DFT (r2SCAN) gives an O atom (of a hydroxyl; neighbours Ga at 1.97 Å (which has 4 O), In at 2.23 Å (5 O), In at 2.58 Å (6 O); H at 0.993 Å; 0.99 Å from the defect) at interstitial H (charge -1; as a hydroxyl; nearest metals Ga at 2.3 Å, Ga at 2.5 Å, In at 2.7 Å, In at 2.9 Å and Ga at 2.9 Å) in amorphous phase of InGaZnO₄ (3 K/ps quench) (remark: not checked against measurements; a learned potential made the glass; it may ionize in a larger cell; metals trap two of the electrons, and in HSE06 such forms are almost never as stable as charge +1; includes a lasting rearrangement of the glass; without the cell's charged background, about 0.2 eV higher per unit of positive charge; with the core hole its sign may differ) an initial-state ΔBE(O 1s) vs. the O mean in the defect-free film of 1.23 eV and an initial-state O 1s core-level binding energy shift relative to the same atom in the defect-free structure of 0.38 eV.